DFT results

crystal; symmetry; system; theory; remark; result
Cs10AgAuO4Te2; I4/mmm; -; rMS-RPBEl; doubtful; directionally averaged hole effective mass (harmonic mean) 1.990 m₀
Mg2HfTiN4; P2/m; -; DFT-PBEsol; -; "theoretical largest gap near EF 0.548 eV; theoretical energy of the lowest unoccupied state relative to the highest occupied state 0.548 eV"
Mo2S2SeTe; Pm; 2D sheet, 3 layers; r2SCAN+D3(BJ); doubtful; electron affinity (EA) 3.8 eV
K2MoO2S2; C2/c; -; WC; -; theoretical electronic band gap 2.2 eV
MoNiB2; P2_1/m; (010) slab, 6.0 Å film; DFT-HSE06; -; work function φ 5.1 eV
Ag4Al3; R3; -; LDA (VWN); -; density of states N(E) averaged over approximately EF ± 0.4 eV 0.321 states/eV per atom
MnCoPt2Ni2; P2/m; (001) slab, 19.0 Å film; PBEsol+SOC; -; magnetic moment per atom 1.2 Bohr magnetons per atom
ScMnPt2; P4/mmm; neutral V_Mn center, 32-atom cell, from the pure elements; DFT-PBEsol; -; formation energy E_f 0.9 eV
SrO2; Immm; (110) slab, 9.1 Å film; DFT-PBEsol; -; ionisation energy 3.9 eV
ZrS2Br2; P-1; -; HISS; -; "theoretical Eg (direct) 2.736 eV; directionally averaged hole effective mass (harmonic mean) 1.589 m₀"
ScRu3Sn2; P-3m1; (10-10) slab, 7.8 Å film; DFT-PBEsol; -; density of states N(E) averaged over approximately EF ± 0.2 eV 0.791 states/eV per atom
Fe5GaAl4; P4/mmm; -; MACE-MPA-0 (machine-learned potential); -; volume 12 Å3/atom
PbSn2Te3; Immm; neutral V_Te center (site 1 of 2), 30-atom cell, from the pure elements; DFT-PBEsol; doubtful; formation energy E_f 1.8 eV
FrInO2; I-42d; (110) slab, 15.7 Å film; DFT-HSE06; -; theoretical Eg (direct) 2.783 eV
TiS2I2; P-1; -; DFT-r2SCAN; -; theoretical electronic band gap 1.0 eV
CdHg2SeTe2; Cmc2_1; (100) slab, 6.7 Å film; DFT-PBEsol; -; ionisation energy 5.5 eV
CdZn3Sn2O8; R-3m; neutral Zn-on-Sn antisite, 28-atom cell; DFT-r2SCAN; -; "average outward movement of the atoms coordinating the defect site 0.018 Å; maximum host-atom displacement 0.086 Å"
ScAgF4; P2_1/c; (010) slab, 12.9 Å film; DFT-HSE06; -; ionisation energy 7.9 eV
Cs4IrO4; C2/m; (010) slab, 6.7 Å film; DFT-HSE06; -; magnetic moment per atom 0.3 Bohr magnetons per atom
In6TeS3Se2; Cm; -; rev-vdW-DF2; -; formation energy from the elements -0.5 eV per atom
Ga2BiSbO8; Cmmm; (010) slab, 10.0 Å film; DFT-PBEsol; -; surface energy σ 0.6 J m⁻²
MgCu2P2O8; P1; Ge_P center (site 2 of 2), 1 in 8; B3LYP; -; "total spin moment per cell 1 μB; maximum site-projected spin moment 0.770 μB"
ScBi2S4Br; C2/m; I_Br center, 1 in 6; DFT-HSE06; -; "theoretical largest gap near EF 2.573 eV; theoretical energy of the lowest unoccupied state relative to the highest occupied state 2.573 eV"
CsNiC2N2Br; I4/mmm; neutral Ni_Br center, 28-atom cell; DFT-PBEsol; doubtful: the moment doesn't fit the electron count, so bands are partly filled on this k-mesh; "total spin moment per cell 4.111 μB; maximum site-projected spin moment 1.375 μB"